DFT results

| Formula | Space group | System | Method | Remark | Result |
|---|---|---|---|---|---|
| Zr2Pt3Pd3 | Pmmm | - | SevenNet-l3i5 (machine-learned potential) | without LO-TO splitting | highest optical phonon frequency at Γ 227 cm^-1 |
| ZrS<sub>5</sub> | #63 | - | SevenNet-l3i5 (machine-learned potential) | doubtful: it includes the strain energy of another functional's geometry | formation enthalpy -0.58 eV per atom |
| Ta<sub>2</sub>NbB<sub>6</sub> | #166 | - | DFT (PBEsol) | - | formation enthalpy -0.74 eV per atom |
| IrPd<sub>2</sub> | #139 | - | r2SCAN meta-GGA | - | C<sub>13</sub> 193.2 GPa; C<sub>33</sub> 306.1 GPa; C<sub>44</sub> 107.5 GPa; ν<sub>VRH</sub> 0.332; aggregate compressional wave velocity V<sub>P</sub> 4.841 km/s; isotropic aggregate V<sub>S</sub> 2.426 km/s |
| ZnGaAlSe<sub>4</sub> | #82 | - | r2SCAN meta-GGA | - | calculated band gap E<sub>g</sub> 2.53 eV |
| MgPd<sub>5</sub>Cu<sub>2</sub> | #139 | - | PET-MAD-S 1.6 (machine-learned potential) | - | C<sub>44</sub> 82.92 GPa; ν<sub>VRH</sub> 0.357; aggregate compressional wave velocity V<sub>P</sub> 4.485 km/s; isotropic aggregate V<sub>S</sub> 2.117 km/s; θ<sub>D</sub> from the mean sound velocity 292.8 K |
| TaCrGe | #189 | - | HSE06 hybrid DFT | - | density of states N(E) averaged over approximately E<sub>F</sub> ± 0.2 eV 0.421 states/eV per atom |
| CH3I | P21/c | - | SOGGA11 | - | calculated E<sub>g</sub>^dir 3.749 eV |
| CuAlS<sub>2</sub> | #160 | - | optB88-vdW | - | formation enthalpy -0.90 eV per atom |
| Ta<sub>2</sub>NbPO<sub>10</sub> | #8 | constrained to the Ta<sub>2</sub>NbVO<sub>10</sub> lattice | SCAN | - | hole conductivity effective mass (directional harmonic mean) 1.846 m0 |
| Mn<sub>2</sub>CoAl<sub>3</sub> | #123 | biaxially strained by -1.5% in the (001) plane | DFT (PBEsol) | - | a-axis lattice constant 2.726 Å; cell length c 9.787 Å; mass density 5.704 g/cm^3; average nearest-neighbor distance ⟨d<sub>NN</sub>⟩ 2.500 Å; d<sub>min</sub>(Mn–first shell) 2.568 Å; distance from Mn to its farthest first-shell neighbor 2.726 Å |
| TaWNb<sub>2</sub>Si<sub>4</sub>P<sub>4</sub> | #107 | - | HSE06 hybrid DFT | - | calculated band gap E<sub>g</sub> 0.00 eV |